We ran LDA on the (010) Pb3SeTe2 surface in Pmmn, no. 59 (12.7 Å slab) and found that its calculated smallest valence-to-conduction band gap at the same k-point is 0.958 eV.

We ran LDA on a neutral S-site vacancy (3-fold site) in Bi4As2S3 in P-3m1, no. 164 (relative to the pure elements, supercell of 36 atoms) (remark: doubtful: it includes the strain energy of another functional's geometry) and found that its ΔEf is 1.56 eV.

When an ultrathin sheet of HfTa2TiSe8 in Cm, no. 8 (2 monolayers) is calculated with r2SCAN+SOC, the calculated energy band gap is 0.00 eV.

We ran PBEsol on a neutral Sn vacancy (site 1 of 2) in MgFeSn2O6 in R3 (40-atom cell) and found that its N(E) within ~0.4 eV of EF is 0.103 states/eV per atom, its spin polarization near EF is -25.37 %, its total spin magnetic moment of the cell is 20 μ_B and its largest local spin magnetic moment μ_spin is 3.852 μ_B.

We ran PBEsol on neutral interstitial Pt in Sr2Pt3Sn in R-3m, no. 166 (relative to the pure elements, supercell of 24 atoms) and found that its ΔEf is 3.15 eV.

We ran LDA on CrCoAl5 in P4/mmm, no. 123 and found that its N(E) within ~0.4 eV of EF is 0.497 states/eV per atom, its spin polarization near EF is 12.47 % and its largest local spin magnetic moment μ_spin is 2.193 μ_B.

When O substituting for Cl in rorisite (CaFCl) in P4/nmm (under +1.2% of biaxial strain in the (001) plane, 1 in 8) is calculated with GW (G0W0 from r2SCAN) (remark: doubtful), the calculated largest gap near EF is 5.226 eV.

When MgZnTe2 in Fdd2 is calculated with PBEsol, the harmonic mean of the directional hole effective masses is 0.285 m_0.

We ran SCAN+rVV10 on a neutral La-site vacancy in La2Ag3GaAl4 in P-4m2, no. 115 (periodic cell with 30 atoms) and found that its N(E) within ~0.4 eV of EF is 0.462 states/eV per atom.

When V3Mo3Sb2 in R32, no. 155 is calculated with HISS, the N(E) within ~0.4 eV of EF is 0.468 states/eV per atom.

We ran vdW-DF-C09 on Ge2AlTaO6 in R3, no. 146 and found that its electron band mass is 1.64 m_0.

We ran r²SCAN on the (100) BaRuIrGe2 surface in I-4m2, no. 119 (4.3 Å slab) (remark: doubtful) and found that its N(E) within ~0.2 eV of EF is 0.819 states/eV per atom.